B1 MgO, interstitial hydrogen atom next to a vacancy on the magnesium sublattice (H_i–V_Mg), charge +1, spin 1, about Cs symmetry, nucleus: Mg with 6 O at 2.00 to 2.23 Å, 4.81 Å from the atom with the most spin
functional: DD-PBE0 on HSE06 geometries
remark: HSE06, which gave the structure, may spread the hole too far; the isotropic part lacks core polarization
isotropic ²⁵Mg hyperfine coupling a: 2.91 MHz
axial ²⁵Mg hyperfine coupling b (A∥ = a + 2b): -0.44 MHz

HfCl4 adsorbed on the Ru(0001)(2×2)-O surface with O in hcp hollows at 1/4 ML, molecular adsorption, coverage 0.99 nm⁻²
functional: r²SCAN+rVV10
remark: not checked against measurements
adsorption energy (negative if bound): -2.81 eV